Simulation summary

formula & space group & system & theory & remark & result \\
\hline
Ti$_2$SiSb$_3$ & P-4m2, tetragonal & Cd at the Sb position (Cd$_{\mathrm{Sb}}$) (9-fold site), 1-in-12 replacement & r²SCAN+rVV10 & doubtful: the average over energy may be far from the value at the Fermi level itself, and can even change the other way & density of electronic states g(E) within roughly 0.4 eV on either side of the Fermi level 0.433 states/eV per atom \\
WAlO4 & Cmmm & Si substituting for O (next to 1 Al and 2 W), 6.25% Si & HISS+SOC & doubtful: the average over energy may be far from the value at the Fermi level itself, and can even change the other way & density of electronic states g(E) within roughly 0.4 eV on either side of the Fermi level 0.000 states/eV per atom \\
Fe2CuCo2Pt4 & C2/m & - & GAM & - & density of electronic states g(E) within roughly 0.4 eV on either side of the Fermi level 0.883 states/eV per atom; spin polarization around the Fermi energy -64.26 %; largest on-site spin moment 3.052 μB \\
Ti$_3$AgCu$_4$ & Pmm2, orthorhombic & neutral vacant Cu site (Va$_{\mathrm{Cu}}$) (next to 4 Ag, 6 Cu and 2 Ti), periodic cell with 32 atoms & DFT (PBEsol) & - & density of electronic states g(E) within roughly 0.4 eV on either side of the Fermi level 0.837 states/eV per atom \\
Ca2Au4AgAl3 & C222 & Cu substituting for Au (site 2 of 3), 1 in 12 & r²SCAN+SOC & - & density of electronic states g(E) within roughly 0.4 eV on either side of the Fermi level 0.388 states/eV per atom \\
SnSbTe$_3$ & P2$_1$/m, monoclinic & - & r²SCAN+rVV10 & - & density of electronic states g(E) within roughly 0.4 eV on either side of the Fermi level 0.401 states/eV per atom \\
Ca$_3$Au$_8$Si$_3$ & P-1, triclinic & Cu at the Au position (Cu$_{\mathrm{Au}}$) (site 4 of 4), 1-in-16 replacement & r2SCAN meta-GGA & - & density of electronic states g(E) within roughly 0.4 eV on either side of the Fermi level 0.345 states/eV per atom \\
CrPt$_7$ & Fm-3m, cubic & Fe at the Pt position (Fe$_{\mathrm{Pt}}$) (next to 12 Pt), Fe doping level: 14.3% & mBEEF & - & density of electronic states g(E) within roughly 0.4 eV on either side of the Fermi level 0.889 states/eV per atom; spin polarization around the Fermi energy 15.45 %; M$_{tot}$ per cell 7.621 μB; largest on-site spin moment 3.547 μB \\
MgPtP & Pmc2$_1$, orthorhombic & - & r²SCAN-L & - & density of electronic states g(E) within roughly 0.4 eV on either side of the Fermi level 0.230 states/eV per atom \\
RhSb$_3$Se$_4$S$_4$ & C2/m, monoclinic & - & rev-vdW-DF2 & - & density of electronic states g(E) within roughly 0.4 eV on either side of the Fermi level 0.399 states/eV per atom; energy of mixing ΔE$_{mix}$ (reference states: RhSb$_3$S$_8$ and RhSb$_3$Se$_8$, both in space group R-3m) 4.530 meV atom⁻¹ \\
Ta19MoNb4C12 & P3m1 & - & r2SCAN meta-GGA & - & density of electronic states g(E) within roughly 0.4 eV on either side of the Fermi level 0.285 states/eV per atom \\
Pd$_4$Ga$_3$Ge & R3, rhombohedral & - & DFT (PBEsol) & - & density of electronic states g(E) within roughly 0.4 eV on either side of the Fermi level 0.218 states/eV per atom \\